DFT-r2SCAN predicts that the Bi2 F2 O1 Sr2 Ti2(1 0 0) surface in I4/mmm (film 6.1 angstroms in thickness) has a work function Φ of 2.8 eV.
DFT-r2SCAN predicts that the B4 Fe3(0 1 0) surface in Immm (film 5.9 angstroms in thickness) has a work function Φ of 5.3 eV.
DFT-HSE06 predicts that a (100)-oriented film of Ag1 Ni2 Sn1 (film thickness ca. 9 Å, {0001} surface in the underlying hexagonal setting, Sb substitution at the outermost Sn positions) has a work function Φ of 4.6 eV.
DFT-HSE06 predicts that the Ge1 Pd1 Y2(1 1 0) surface in Amm2 (film 11.5 angstroms in thickness) has a work function Φ of 3.7 eV.
DFT-HSE06 gives the Al1 Sr1(11-20) surface in R-3m (film 11.2 angstroms in thickness) a work function Φ of 3.1 eV.
DFT-HSE06 gives the Mo1 V11(0 0 1) surface in Immm (film 12.6 angstroms in thickness) a work function Φ of 5.0 eV.
DFT-r2SCAN predicts that the Au1 C1 Zr2(1 0 0) surface in Cmcm (film 4.9 angstroms in thickness) has a work function Φ of 3.6 eV.
SOGGA gives the (100) surface of BaSrMg2Bi4 in I4mm (9.3 Å film) a work function Φ of 3.5 eV.
DFT-r2SCAN predicts that the Ag2 Al2 Sr1(1 1 0) surface in P4/nmm (film 4.4 angstroms in thickness) has a work function Φ of 3.4 eV.
DFT-PBEsol predicts that the Al1 Au1 Ca1(10-10) surface in P-62m (film 12.3 angstroms in thickness) has a work function Φ of 2.9 eV.
DFT-HSE06 predicts that the (110) surface of MgLaNiAl in Cmc21 (4.0 Å film) has a work function Φ of 3.4 eV.
r²SCAN+rVV10 gives the Ga1 La1 Ni2(10-10) surface in P63/mmc (film 7.2 angstroms in thickness) a work function Φ of 3.4 eV.
DFT-r2SCAN gives the Cr1 Zn4(1 1 0) surface in I4/m (film 12.6 angstroms in thickness) a work function Φ of 4.1 eV.
DFT-r2SCAN predicts that the Sn4 Ti7(10-11) surface in R-3m (film 4.8 angstroms in thickness) has a work function Φ of 4.0 eV.
DFT-r2SCAN gives the (001) surface of Zr3Au2Zn4 in C2/m (14.0 Å film) a work function Φ of 4.2 eV.
vdW-DF2 gives the Ru1 V7(1 0 0) surface in I4/mmm (film 10.5 angstroms in thickness) a work function Φ of 4.9 eV.